DFT results

r2SCAN gives rhombohedral SiGe [R3m] a lowest optical phonon frequency at Γ (imaginary shown as negative) of 48.27 cm-1, an orientation-averaged phonon thermal conductivity at 300 K of 95.79 W/m-K, a κ_L perpendicular to c at 300 K of 105.3 W/m-K, a κ_L along the c axis at 300 K of 76.71 W/m-K and a mean κ_lat of the monoisotopic crystal at T = 300 K of 135.7 W/m-K.

r2SCAN predicts that orthorhombic CdPt2In [Pmm2] has a lowest optical phonon frequency at Γ (imaginary shown as negative) of 21.45 cm-1.

HSE06 predicts that hexagonal Pd2Cu3In3 [P-62m] has a lowest optical phonon frequency at Γ (imaginary shown as negative) of 54.76 cm-1.

rev-vdW-DF2 gives orthorhombic Hg2ZnSeTe2 [Imm2] (at a pressure of 3 GPa) (remark: doubtful: the pseudopotential, basis or grid may have caused an error) a lowest optical phonon frequency at Γ (imaginary shown as negative) of -80.13 cm-1.